At the PBEsol ΔSCF on r2SCAN+rVV10 geometries level, an O atom (bonded to C; one of 3 alike) of intact adsorbed W(CO)6 on O(2×2)/Ru(0001) surface with hcp-site O at 1/4 ML coverage (adsorbed at a surface density of 0.99 × 10¹⁴ per cm²) (remark: its lab check passed, but had no case like this; at best metastable, as a reacted form is lower) shows a core-level O 1s binding energy (from the Fermi level, calibrated to one measured line) of 532.88 eV.

At the DFT (r2SCAN) level, glide on (001) with slip vector 1/2[110] in CdSe (F4̄3m) (interplanar spacing 1.53 Å at the slip plane) (remark: not checked against measurements) shows a unstable stacking fault energy (relaxed only along the normal) of 1103 mJ/m², a fraction of the slip at the energy's maximum (relaxed only along the normal) of 0.5 and a greatest restoring stress (relaxed only along the normal) of 9.09 GPa.

At the DFT (PBEsol) level, the band of the Hf-N stretch of NH2 bonded to Hf and N (mixed with the skeletal bend at NH bonded to Hf and N; one mode per cell) at the reacting site after the step O-HfCl3* + N2H4 → O-HfCl2(NHNH2)* + HCl (earlier: HfCl4 binds at O-H and loses Cl as HCl) on α-cristobalite SiO₂(101) surface with 4.9 single silanol groups per nm² (1.6 nm² surface cell) (remark: the product may have lower forms) shows a mean length of the stretching bonds of 2.272 Å.

According to ωB97M(2)//PBE0-D3(BJ), the gas-phase reaction CoCp(CO)(py) → CoCp(CO) + pyridine (py: pyridine) (remark: this method missed its lab check; a ground state's spin is unsure) has a bond dissociation enthalpy at 298 K of 63.5 kJ/mol.

According to CCSD(T)//ωB97X-D3(BJ), the gas-phase ion-pair formation e⁻ + Zr(NMe2) → Zr⁺ + NMe2⁻ + e⁻ (remark: not checked against measurements; a ground state's spin is unsure; an atom's spin-orbit lowering may be too small) has a thermochemical threshold energy at 0 K of 9.74 eV.

According to r2SCAN+rVV10, the reaction N-H* + Si(OEt)4 → N-Si(OEt)3* + EtOH (first ligand exchange) on β-Si₃N₄(0001) terminated with 6.0 NH₂ and 6.0 NH groups per nm² (1.50 nm² supercell) has a length of the new Si-N bond in the product of 1.69 Å.

According to DFT (r2SCAN), polar orthorhombic (Pca21) Hf0.5Zr0.5O2 with Ta on 3.12% of the cation sites and N on 1.56% of the anion sites (stress-free, one quasi-random Zr16Hf15TaO63N cell, uniform polarization reversal through the tetragonal structure) (remark: not checked against measurements) has a switching barrier of 59.4 meV per formula unit, an energy of the reversed state relative to the start, with the dopants left in place of -0.1 meV per formula unit and a spontaneous polarization (half the charge switched along c) of 51.7 μC/cm².

At the r2SCAN+rVV10 level, the reaction Si-Si + HF → Si-F + H-Si of one molecule with one Si-Si bond in hydrogenated amorphous silicon carbide (SiC:H) with 42% H (modelled as Si40C44H60) (at the bond with the lowest transition state found) (remark: barely checked against measurements; the glass is a bond-switching model; probably about 0.2 eV too low, to judge by coupled cluster on molecules) shows an activation barrier (from the molecule's lowest state beside the bond) of 1.08 eV.

At the r2SCAN+rVV10 level, the reaction Hf(NMe2)4 → C8H23HfN4* + H* (by C-H scission; Hf(NMe2)4 = tetrakis(dimethylamido)hafnium) at a full inhibitor layer of trimethylamine (bound by NMe3 → C3H8N* + ½ H2; 3.4 per nm²), less one molecule per cell, on bare (110) face of tungsten (surface cell area 1.48 nm²) shows a Bader charge of the reacting W atom at the transition state of 0.16 e, a Bader charge of the reacting C atom at the transition state of 0.07 e and a Bader charge of the reacting H atom at the transition state of -0.11 e.

At the ωB97M-V//ωB97X-D3(BJ) level, the gas-phase insertion pathway from TiCl₄ + SiH₂ to Ti(SiH₂Cl)Cl₃ (remark: this method missed its lab check on transition metals' reaction enthalpies) shows a reaction enthalpy at 298 K of -163.3 kJ/mol, a Gibbs energy of reaction at 100 °C and 1 bar of -112.8 kJ/mol, a Gibbs energy of reaction at 200 °C and 1 bar of -98.0 kJ/mol, a Gibbs energy of reaction at 300 °C and 1 bar of -83.0 kJ/mol and a Gibbs energy of reaction at 400 °C and 1 bar of -68.1 kJ/mol.

According to transition-state theory on rev-vdW-DF2//r2SCAN+rVV10, the reaction Hf(NMe2)4 → C8H23HfN4* + H* (by C-H scission; Hf(NMe2)4 = tetrakis(dimethylamido)hafnium) at a full inhibitor layer of pivalic acid (bound by tBuCOOH → C5H9O2* + ½ H2; 3.4 per nm²) on bare (111) face of copper (supercell area 1.48 nm², p_gas = 10 Pa) (remark: not checked against measurements; a product has no bond to the surface, and might desorb; assumes that the H is carried off; the inhibitors move aside, over an unknown barrier; with estimated vibrations) has a log10 of the net rate per site in s⁻¹, ignoring competing reactions (150 °C) of -22.0, a log10 of the net rate per site in s⁻¹, ignoring competing reactions (250 °C) of -18.9 and a log10 of the net rate per site in s⁻¹, ignoring competing reactions (350 °C) of -16.7.

According to hybrid DFT (HSE06), wurtzite GaN with Zn on 4.17% of the cation sites and Ge on 4.17% of the cation sites (stress-free, one quasi-random Ga44Zn2Ge2N48 cell) (remark: this method missed its lab check) has a calculated band gap (counting any defect levels) of 3.0 eV.

At the r2SCAN on r2SCAN+rVV10 geometries level, a vacancy of Pb paired with a vacancy of O at the head-to-tail 90° domain wall on (101) in tetragonal PbTiO3 (charge 0, defect at (0, 0, 0) and (-0.5, 0, -0.5) of the non-polar parent's cell, one defect per 89 Å² of wall) (remark: not checked against measurements; a lower bound) shows a highest overall climb for the wall to pass the defect (easier direction) of 0.298 eV, a highest overall climb for the wall to pass the defect (harder direction) of 0.301 eV and a barrier for the same area of wall without the defect of 0.047 eV.

At the scalar-relativistic r2SCAN level, an isolated neutral La–Os atom pair (for the lowest state found, signed by the polarity of the osmium end) shows a dipole moment (0.4 Å apart) of -4.46 D, a dipole moment (0.45 Å apart) of -4.12 D, a dipole moment (0.5 Å apart) of -2.22 D, a dipole moment (0.6 Å apart) of -3.02 D, a dipole moment (0.7 Å apart) of -4.59 D and a dipole moment (0.8 Å apart) of 0.09 D.

At the rev-vdW-DF2 level, the band of the Si-C stretch of CH3 bonded to Si (mixed with the wag of SiH2 bonded to C and Si; one mode per cell) at the reacting site before the step SiH2CH3* → SiH* + CH4(g) (at two bonded surface atoms (Si-SiH2CH3 and Si-H)) on otherwise hydrogen-covered silicon (110) face (1.3 nm² surface cell) (remark: not checked against measurements) shows an infrared intensity (per cell, field normal to the surface) of 22 km/mol.

At the CCSD(T)//ωB97X-D3(BJ) level, the gas-phase dissociative electron attachment e⁻ + BHMe → BMe + H⁻ (remark: not checked against measurements) shows a thermochemical threshold energy at 0 K of 2.32 eV.

According to DFT (r2SCAN), the point defect Tiᵢ in ferroelectric LiNbO₃ (R3c) (remark: the guest may have taken a host atom's site; this charge state isn't settled) has a Bader charge of the Ti atom (defect charge +4) of 2.35 e.

At the PBEsol on r2SCAN geometries level, the (111) intrinsic stacking fault in CdTe (F4̄3m) (compressed by 3% perpendicular to the plane, with the work term for that constant stress included) (remark: not checked against measurements) shows a fault energy of 15.9 mJ/m².

At the transition-state theory on PBE0-D3(BJ) level, the gas-phase reaction Ge(OEt)4 + NH3 → Ge(NH2)(OEt)3 + EtOH (remark: not checked against measurements; the barrier from the reactants' complex may be much higher) shows a log10 of the rate per molecule in s⁻¹ under 100 Pa of the co-reactant (200 °C) of -5.3, a log10 of the rate per molecule in s⁻¹ under 100 Pa of the co-reactant (300 °C) of -4.0 and a log10 of the rate per molecule in s⁻¹ under 100 Pa of the co-reactant (400 °C) of -3.1.

According to rev-vdW-DF2, an ordered monolayer of the phosphonic acid C12H27O3P (R-PO(OH)2 → RPO3H* + ½ H2, R = dodecyl) on Ta(110) (clean surface) (surface density 4.35 molecules per nm², 1 in each cell) (remark: this kind of calculation missed its lab check; such tilts were far too large) has a tilt of the tails from the surface normal of 39 degrees.

At the DFT (PBEsol) level, P42/nmc Hf₀.₅Zr₀.₅O₂ containing 12.5 cation% Y, 6.25 cation% Ge and compensating vacancies on 3.12% of O sites (zero pressure, one Hf₁₃Zr₁₃Y₄Ge₂O₆₂ SQS) (remark: not checked against measurements) shows a shortest edge of the pseudocubic cell of 5.077 Å, a middle edge of the pseudocubic cell of 5.109 Å and a longest edge of the pseudocubic cell of 5.136 Å.

At the r2SCAN ΔSCF level, an In atom (with a share of the trapped electrons; neighbours O at 2.07, 2.12, 2.32 and 2.51 Å; nearest metal In at 2.74 Å; 2.64 Å from the defect) at interstitial H (charge -1; as a hydroxyl; nearest metals In at 2.6 Å, Ga at 2.7 Å, In at 2.8 Å, In at 2.9 Å and In at 2.9 Å) in amorphous In-Ga-Zn oxide (In:Ga:Zn = 2:2:1) (remark: not checked against measurements; a learned potential made the glass; the structure isn't a minimum in HSE06; metals trap two of the electrons, and in HSE06 such forms are almost never as stable as charge +1; includes a lasting rearrangement of the glass; without the cell's charged background, about 0.2 eV higher per unit of positive charge) shows a core-level In 3d binding-energy shift (relative to its element's mean in the defect-free film) of -0.55 eV.

At the hybrid DFT (HSE06) level, Te-site Br in free-standing 2H-MoTe₂ single layer (remark: a lower bound, as the guest's own compounds aren't counted; not checked against measurements) shows a formation energy when neutral (Mo-rich, with Br from solid Br) of 0.19 eV and a formation energy when neutral (Te-rich, with Br from solid Br) of 0.69 eV.

At the r2SCAN-D4//ωB97X-D3(BJ) level, the gas-phase ion-pair formation e⁻ + WOCl4(OMe2) → WCl4(OMe2)⁺ + O⁻ + e⁻ (remark: not checked against measurements) shows a thermochemical threshold energy at 0 K of 12.02 eV.

At the B2GP-PLYP-D3(BJ)//ωB97X-D3(BJ) level, S-atom loss on electron ionization of gaseous WSF₃ (products: WF₃⁺ + S + 2 e⁻) (remark: not checked against measurements; a ground state's spin is unsure) shows a thermochemical threshold energy at 0 K of 13.55 eV.

According to RPBE on r2SCAN+rVV10 geometries, a shorted FeCAP made of (111)-oriented Pca21 Hf₀.₅Zr₀.₅O₂ and Ru(0001) electrodes (6 cation planes thick, ordered alloy, hcp Ru strained to fit the film, abrupt single-domain model, polarization counted from cubic fluorite, with 1 O added for each outermost cation at its top interface) (remark: not checked against measurements) has a difference between the polarities in the two interfaces' mean electron barrier (polarized up minus down) of -0.06 eV and an energy difference between the polarities (polarized up minus down) of -0.49 J/m².

At the RPBE//rev-vdW-DF2 level, cyclo[CH₂CH₂CH₂CHCH](ads) → cyclo[CH₂CH₂CHCHCH](ads) + H(ads) on the Si-terminated (111) surface of C54-TiSi₂ (remark: not checked against measurements) shows a reaction energy (each species adsorbed separately) of 0.37 eV.

According to hybrid DFT (HSE06), the (V_{Zn} + W_{In}) complex in InGaZnO₄ (P2/m) (Ga and Zn ordered in rows, charge +2, spin 1/2, on the In site with 6 O at a mean 2.19 Å, about C1 symmetry, nucleus: Ga with 4 O at 1.85 to 1.88 Å, 2.54 Å from the atom with the most spin) (remark: not fully relaxed) has a quadrupole coupling eQVzz/h of ⁶⁹Ga of 13.8 MHz, a field-gradient asymmetry η of 0.77, a net spin on the atom (in its Voronoi cell) of -0.004 electrons, a net s spin on the atom (in its PAW sphere) of -0.003 electrons, a net p spin on the atom (in its PAW sphere) of -0.005 electrons and a net d spin on the atom (in its PAW sphere) of 0.001 electrons.

At the RPBE//rev-vdW-DF2 level, the elementary step Ni(CH₃CH(CH₂)NC(CH₃)NCH(CH₃)CH₃)* ⟶ Ni* + CH₃CH(CH₂)NC(CH₃)NCH(CH₃)CH₃* on Al/Ni-terminated NiAl(110) (remark: this method puts whole depositions too far uphill) shows a reaction energy (each species adsorbed separately) of 0.34 eV.

According to r2SCAN-D4/SMD//B3LYP-D4 with 12 explicit outer waters, the aqueous equilibrium [In(H2O)6]³⁺ + C6H12NO4⁻ ⇌ [In(C6H12NO4)(H2O)3]²⁺ + 3 H2O (ligand, in any protonation state: bicinate) (remark: the same calculation in ωB97M-V/SMD missed its lab check; the method's mean absolute error on like measurements is 1.9 log units) has a log10 of the binding constant at 25 °C of 11.1.

According to transition-state theory on rev-vdW-DF2//r2SCAN+rVV10, MoCl5 adsorbed on a full inhibitor layer of butanal (bound by butanal → C4H7O* + ½ H2; 5.9 per nm²), less one molecule per cell, on bare (110) face of molybdenum (supercell area 1.54 nm², p_gas = 10 Pa) (remark: not checked against measurements; each molecule is taken to wait as the bound ion; the adsorbed precursor is ionized, so this holds only at about one per cell; with estimated vibrations) has a log10 of the equilibrium fractional coverage by the intact molecule, ignoring reactions (400 °C) of -3.4.

According to r2SCAN with semicore states, a Zn atom (bonded to 4 O at 1.89 to 2.14 Å) in indium zinc oxide (amorphous, 1 In per 3 Zn) (defect-free, melt-quenched sample 1) (remark: such values missed their lab check; a learned potential made the glass) has a quadrupole coupling C_Q of ⁶⁷Zn of -24.3 MHz.